Simulation summary

amorphous multicomponent oxide with In, Ga and Zn cations in a mole ratio of 3:1:2, O atom (bonded to 2 In and 1 Ga; 3.33 Å from the defect) at an O vacancy with one H 2.8 Å away (charge -1; as H on metal; the missing O was bonded to 1 In, 1 Ga and 2 Zn; the metals nearest to the vacant site are Ga at 1.5 Å, In at 1.8 Å, Zn at 2.7 Å, Zn at 2.9 Å and Zn at 3.0 Å)
functional: r²SCAN
remark: such values missed their lab check; a learned potential made the glass; it may ionize in a larger cell; metals trap two of the electrons, and in HSE06 such forms are almost never as stable as charge +1
C_Q (e²qQ/h) of ¹⁷O: 4.89 MHz
electric-field-gradient (EFG) asymmetry η: 0.25

underdense amorphous InGaZnO4 of density 5.53 g/cm³, O atom (bonded to 1 Ga and 2 Zn; 2.90 Å from the defect) at two interstitial H from a split H2 (charge 0; as one H on metal and a hydroxyl; the metals nearest to either H are Zn at 1.6 Å, Ga at 2.4 Å, Zn at 2.5 Å, Ga at 2.6 Å and Zn at 2.7 Å)
functional: HSE06 on r2SCAN geometries
remark: such values missed their lab check; a learned potential made the glass
C_Q (e²qQ/h) of ¹⁷O: 3.79 MHz

amorphous Ga-Zn oxide (Ga:Zn = 1:2), O atom (bonded to 1 Ga and 3 Zn at 1.89 to 2.04 Å), defect-free, quenched sample 6
functional: r2SCAN with semicore states
remark: such values missed their lab check; a learned potential made the glass
C_Q (e²qQ/h) of ¹⁷O: -2.85 MHz

indium zinc oxide (amorphous, 5 In per 1 Zn), O atom (bonded to 4 In; 3.67 Å from the defect) at interstitial H (charge -1; as a hydroxyl; nearest metals In at 2.4 Å, In at 2.7 Å, In at 2.8 Å, In at 2.8 Å and Zn at 3.2 Å)
functional: HSE06 on r2SCAN geometries
remark: such values missed their lab check; a learned potential made the glass; it may ionize in a larger cell; metals trap two of the electrons, and in HSE06 such forms are almost never as stable as charge +1; includes a lasting rearrangement of the glass
C_Q (e²qQ/h) of ¹⁷O: 4.22 MHz

amorphous multicomponent oxide with In, Ga and Zn cations in a mole ratio of 4:1:1, O atom (bonded to 1 In and 2 Zn; 3.40 Å from the defect) at an O vacancy (charge 0; the missing O was bonded to 2 In and 1 Ga; nearest metals In at 1.3 Å, In at 1.9 Å, Ga at 2.6 Å, Zn at 3.1 Å and In at 3.9 Å)
functional: HSE06 on r2SCAN geometries
remark: such values missed their lab check; a learned potential made the glass
C_Q (e²qQ/h) of ¹⁷O: 5.71 MHz

amorphous multicomponent oxide with In, Ga and Zn cations in a mole ratio of 10:1:1, O atom (bonded to 2 In, 1 Ga and 1 Zn; 3.04 Å from the defect) at interstitial H (charge -1; as H on metal; nearest metals In at 1.8 Å, Zn at 2.7 Å, In at 2.9 Å, In at 3.3 Å and Ga at 3.3 Å)
functional: LAK on r2SCAN geometries
remark: such values missed their lab check; a learned potential made the glass; the structure isn't a minimum in HSE06; usually not the lowest form at this charge
C_Q (e²qQ/h) of ¹⁷O: 1.27 MHz

amorphous In-Zn oxide (In:Zn = 1:2), O atom (bonded to 2 In and 3 Zn at 2.00 to 2.49 Å), defect-free, quenched sample 3
functional: LAK on r2SCAN geometries
remark: such values missed their lab check; a learned potential made the glass
C_Q (e²qQ/h) of ¹⁷O: 2.97 MHz

amorphous multicomponent oxide with In, Ga and Zn cations in a mole ratio of 3:2:1, O atom (bonded to 1 In, 2 Ga and 1 Zn; 3.54 Å from the defect) at interstitial H (charge -1; as a hydroxyl; nearest metals Ga at 2.3 Å, Ga at 2.5 Å, In at 2.6 Å, In at 3.1 Å and In at 3.2 Å)
functional: LAK on r2SCAN geometries
remark: such values missed their lab check; a learned potential made the glass; metals trap two of the electrons, and in HSE06 such forms are almost never as stable as charge +1; includes a lasting rearrangement of the glass
C_Q (e²qQ/h) of ¹⁷O: 2.53 MHz

amorphous multicomponent oxide with In, Ga and Zn cations in a mole ratio of 1:3:2, O atom (neighbours Zn at 1.89 Å (which has 3 O), Zn at 1.96 Å (4 O), Zn at 2.00 Å (4 O), Zn at 2.10 Å (4 O); 2.46 Å from the defect) at an O vacancy (charge +2; the missing O was bonded to 1 In, 1 Ga and 2 Zn; nearest metals Ga at 1.9 Å, Zn at 2.3 Å, Zn at 2.3 Å, In at 2.8 Å and Zn at 3.4 Å)
functional: HSE06 on r2SCAN geometries
remark: such values missed their lab check; a learned potential made the glass
C_Q (e²qQ/h) of ¹⁷O: 3.63 MHz
electric-field-gradient (EFG) asymmetry η: 0.38

amorphous multicomponent oxide with In, Ga and Zn cations in a mole ratio of 3:1:1, O atom (bonded to 2 In and 2 Ga; 3.90 Å from the defect) at an O vacancy holding one H (charge +1; as H on metal; the missing O was bonded to 3 In; nearest metals In at 2.0 Å, In at 2.1 Å, In at 2.3 Å, Zn at 2.8 Å and Ga at 3.3 Å)
functional: LAK on r2SCAN geometries
remark: such values missed their lab check; a learned potential made the glass; includes a lasting rearrangement of the glass
C_Q (e²qQ/h) of ¹⁷O: -3.38 MHz

amorphous multicomponent oxide with In, Ga and Zn cations in a mole ratio of 1:3:6, O atom (bonded to 1 Ga and 3 Zn; 3.22 Å from the defect) at an O vacancy with one H 2.3 Å away (charge -1; as H on metal; the missing O was bonded to 1 Ga and 3 Zn; the metals nearest to the vacant site are Ga at 1.5 Å, Zn at 1.7 Å, Zn at 1.7 Å, Zn at 2.6 Å and In at 3.4 Å)
functional: LAK on r2SCAN geometries
remark: such values missed their lab check; a learned potential made the glass; metals trap two of the electrons, and in HSE06 such forms are almost never as stable as charge +1
C_Q (e²qQ/h) of ¹⁷O: -1.95 MHz

amorphous multicomponent oxide with In, Ga and Zn cations in a mole ratio of 1:2:1, O atom (bonded to 3 Ga; 3.92 Å from the defect) at an O vacancy holding one H (charge -1; as H on metal; the missing O was bonded to 1 In and 2 Ga; nearest metals Ga at 1.9 Å, Ga at 1.9 Å, Zn at 3.0 Å, Ga at 3.1 Å and Ga at 3.2 Å)
functional: r²SCAN
remark: such values missed their lab check; a learned potential made the glass; it may ionize in a larger cell; metals trap two of the electrons, and in HSE06 such forms are almost never as stable as charge +1; includes a lasting rearrangement of the glass
C_Q (e²qQ/h) of ¹⁷O: 4.89 MHz
electric-field-gradient (EFG) asymmetry η: 0.68

amorphous Ga2O3, O atom (neighbours Ga at 1.88 Å (which has 5 O), Ga at 1.89 Å (4 O), Ga at 1.95 Å (4 O); 2.91 Å from the defect) at an O vacancy (charge 0; the missing O was bonded to 3 Ga; nearest metals Ga at 2.1 Å, Ga at 2.1 Å, Ga at 2.3 Å, Ga at 3.0 Å and Ga at 3.2 Å)
functional: r²SCAN
remark: such values missed their lab check; a learned potential made the glass
C_Q (e²qQ/h) of ¹⁷O: 4.51 MHz
electric-field-gradient (EFG) asymmetry η: 0.45

amorphous Ga-Zn oxide (Ga:Zn = 1:1), O atom (bonded to 1 Ga and 2 Zn; 3.10 Å from the defect) at an O vacancy holding one H (charge -1; as H on metal; the missing O was bonded to 2 Ga and 1 Zn; nearest metals Ga at 1.7 Å, Ga at 2.0 Å, Zn at 2.2 Å, Ga at 3.6 Å and Ga at 3.6 Å)
functional: HSE06 on r2SCAN geometries
remark: such values missed their lab check; a learned potential made the glass; metals trap two of the electrons
C_Q (e²qQ/h) of ¹⁷O: 4.95 MHz

amorphous multicomponent oxide with In, Ga and Zn cations in a mole ratio of 2:1:1, O atom (bonded to 3 In and 1 Ga at 1.89 to 2.62 Å), defect-free, quenched sample 8
functional: LAK on r2SCAN geometries
remark: such values missed their lab check; a learned potential made the glass; the sign means little, as η is near 1
C_Q (e²qQ/h) of ¹⁷O: -3.72 MHz

indium zinc oxide (amorphous, 1 In per 1 Zn), O atom (bonded to 2 In and 2 Zn; 3.63 Å from the defect) at an O vacancy holding one H (charge +1; as H on metal; the missing O was bonded to 1 In and 2 Zn; nearest metals Zn at 1.8 Å, In at 2.1 Å, Zn at 2.4 Å, Zn at 3.4 Å and Zn at 3.5 Å)
functional: HSE06 on r2SCAN geometries
remark: such values missed their lab check; a learned potential made the glass; the structure isn't a minimum in HSE06
C_Q (e²qQ/h) of ¹⁷O: -1.89 MHz

amorphous In2O3, O atom (bonded to 4 In; 2.65 Å from the defect) at interstitial H (charge +1; as a hydroxyl; nearest metals In at 2.4 Å, In at 2.6 Å, In at 2.7 Å, In at 2.9 Å and In at 3.0 Å)
functional: r²SCAN
remark: such values missed their lab check; a learned potential made the glass
C_Q (e²qQ/h) of ¹⁷O: -2.11 MHz
electric-field-gradient (EFG) asymmetry η: 0.83

gallium zinc oxide (amorphous, 2 Ga per 1 Zn), O atom (bonded to 2 Ga and 1 Zn at 1.83 to 1.95 Å) (the 4th highest in coupling of 4 such), defect-free, quenched sample 6
functional: LAK on r2SCAN geometries
remark: such values missed their lab check; a learned potential made the glass
C_Q (e²qQ/h) of ¹⁷O: 4.24 MHz

gallium zinc oxide (amorphous, 1 Ga per 5 Zn), O atom (bonded to 2 Ga and 1 Zn; 3.03 Å from the defect) at an O vacancy holding two H (charge +2; as one H on metal and a hydroxyl; the missing O was bonded to 1 Ga and 3 Zn; nearest metals Ga at 1.8 Å, Zn at 1.9 Å, Zn at 2.5 Å, Ga at 3.2 Å and Zn at 3.2 Å)
functional: HSE06 on r2SCAN geometries
remark: such values missed their lab check; a learned potential made the glass
C_Q (e²qQ/h) of ¹⁷O: 4.60 MHz

amorphous multicomponent oxide with In, Ga and Zn cations in a mole ratio of 1:1:4, O atom (bonded to 2 Ga and 1 Zn; 2.80 Å from the defect) at an O vacancy holding one H (charge +1; as H on metal; the missing O was bonded to 1 In, 1 Ga and 2 Zn; nearest metals Ga at 1.8 Å, Zn at 2.0 Å, In at 2.5 Å, Zn at 2.6 Å and Ga at 3.2 Å)
functional: HSE06 on r2SCAN geometries
remark: such values missed their lab check; a learned potential made the glass; the sign means little, as η is near 1
C_Q (e²qQ/h) of ¹⁷O: 4.09 MHz

indium gallium oxide (amorphous, 1 In per 2 Ga), O atom (bonded to 3 Ga; 2.72 Å from the defect) at interstitial H (charge -1; as H on metal; nearest metals Ga at 1.7 Å, In at 1.9 Å, Ga at 3.1 Å, Ga at 3.2 Å and In at 3.2 Å)
functional: r²SCAN
remark: such values missed their lab check; a learned potential made the glass; usually not the lowest form at this charge; includes a lasting rearrangement of the glass
C_Q (e²qQ/h) of ¹⁷O: 5.34 MHz
electric-field-gradient (EFG) asymmetry η: 0.39

indium gallium oxide (amorphous, 3 In per 1 Ga), O atom (bonded to 2 Ga at 1.81 to 1.85 Å), defect-free, quenched sample 6
functional: LAK on r2SCAN geometries
remark: such values missed their lab check; a learned potential made the glass
C_Q (e²qQ/h) of ¹⁷O: -3.87 MHz

gallium zinc oxide (amorphous, 5 Ga per 1 Zn), O atom (bonded to 3 Ga; 3.37 Å from the defect) at interstitial H (charge -1; as H on metal; nearest metals Ga at 1.5 Å, Ga at 2.7 Å, Ga at 2.8 Å, Ga at 3.2 Å and Zn at 3.4 Å)
functional: r²SCAN
remark: such values missed their lab check; a learned potential made the glass; usually not the lowest form at this charge
C_Q (e²qQ/h) of ¹⁷O: 5.85 MHz
electric-field-gradient (EFG) asymmetry η: 0.50

amorphous multicomponent oxide with In, Ga and Zn cations in a mole ratio of 2:1:3, O atom (bonded to 1 In and 2 Zn; to 1 In and 3 Zn without the defect; 3.05 Å from the defect) at an O vacancy holding one H (charge +1; as H on metal; the missing O was bonded to 2 In and 2 Zn; nearest metals Zn at 2.0 Å, In at 2.3 Å, In at 2.3 Å, Zn at 3.0 Å and Zn at 3.1 Å)
functional: LAK on r2SCAN geometries
remark: such values missed their lab check; a learned potential made the glass
C_Q (e²qQ/h) of ¹⁷O: 4.76 MHz

amorphous In-Ga-Zn oxide (In:Ga:Zn = 5:1:3), O atom (bonded to 3 In and 1 Ga at 2.14 to 2.22 Å), defect-free, quenched sample 6
functional: r2SCAN with semicore states
remark: such values missed their lab check; a learned potential made the glass; the sign means little, as η is near 1
C_Q (e²qQ/h) of ¹⁷O: 1.77 MHz

indium gallium oxide (amorphous, 1 In per 1 Ga), O atom (bonded to 4 Ga; 3.24 Å from the defect) at interstitial H (charge -1; as H on metal; nearest metals Ga at 1.5 Å, In at 2.3 Å, Ga at 3.2 Å, In at 3.3 Å and Ga at 3.3 Å)
functional: r²SCAN
remark: such values missed their lab check; a learned potential made the glass; usually not the lowest form at this charge
C_Q (e²qQ/h) of ¹⁷O: 4.08 MHz
electric-field-gradient (EFG) asymmetry η: 0.71

amorphous In-Ga-Zn oxide (In:Ga:Zn = 5:1:6), O atom (bonded to 2 In and 2 Zn; 3.16 Å from the defect) at an O vacancy (charge +2; the missing O was bonded to 2 In and 2 Zn; nearest metals Zn at 2.1 Å, In at 2.2 Å, In at 2.6 Å, Zn at 2.8 Å and Zn at 3.1 Å)
functional: r²SCAN
remark: such values missed their lab check; a learned potential made the glass
C_Q (e²qQ/h) of ¹⁷O: -3.64 MHz
electric-field-gradient (EFG) asymmetry η: 0.15

amorphous In-Zn oxide (In:Zn = 2:1), O atom (bonded to 2 In and 2 Zn; 3.03 Å from the defect) at an O vacancy (charge +2; the missing O was bonded to 3 In; nearest metals In at 2.1 Å, In at 2.5 Å, In at 2.8 Å, Zn at 3.0 Å and Zn at 3.3 Å)
functional: LAK on r2SCAN geometries
remark: such values missed their lab check; a learned potential made the glass; includes a lasting rearrangement of the glass
C_Q (e²qQ/h) of ¹⁷O: 3.27 MHz

amorphous multicomponent oxide with In, Ga and Zn cations in a mole ratio of 2:3:1, O atom (neighbours Ga at 2.02 Å (which has 5 O), In at 2.11 Å (4 O), In at 2.14 Å (5 O); 2.54 Å from the defect) at an O vacancy (charge 0; the missing O was bonded to 2 In and 2 Ga; nearest metals Ga at 1.6 Å, In at 2.0 Å, In at 2.2 Å, Ga at 2.2 Å and Zn at 3.5 Å)
functional: r²SCAN
remark: such values missed their lab check; a learned potential made the glass
C_Q (e²qQ/h) of ¹⁷O: 5.19 MHz
electric-field-gradient (EFG) asymmetry η: 0.37

amorphous multicomponent oxide with In, Ga and Zn cations in a mole ratio of 1:1:2, O atom (bonded to 2 In and 2 Zn; 3.03 Å from the defect) at an O vacancy (charge 0; the missing O was bonded to 2 In and 2 Zn; nearest metals Zn at 1.6 Å, In at 1.9 Å, In at 2.4 Å, Zn at 2.6 Å and Ga at 3.3 Å)
functional: HSE06 on r2SCAN geometries
remark: such values missed their lab check; a learned potential made the glass
C_Q (e²qQ/h) of ¹⁷O: 2.98 MHz

indium gallium oxide (amorphous, 1 In per 5 Ga), O atom (bonded to 3 Ga at 1.85 to 1.99 Å), defect-free, quenched sample 7
functional: LAK on r2SCAN geometries
remark: such values missed their lab check; a learned potential made the glass
C_Q (e²qQ/h) of ¹⁷O: 6.22 MHz

amorphous In-Ga oxide (In:Ga = 2:1), O atom (bonded to 2 In and 1 Ga; 3.32 Å from the defect) at an O vacancy holding one H (charge -1; as H on metal; the missing O was bonded to 2 In and 1 Ga; nearest metals Ga at 1.9 Å, In at 2.2 Å, In at 2.3 Å, In at 3.0 Å and In at 3.6 Å)
functional: r²SCAN
remark: such values missed their lab check; a learned potential made the glass; it may ionize in a larger cell; metals trap two of the electrons, and in HSE06 such forms are almost never as stable as charge +1; includes a lasting rearrangement of the glass
C_Q (e²qQ/h) of ¹⁷O: 4.38 MHz
electric-field-gradient (EFG) asymmetry η: 0.65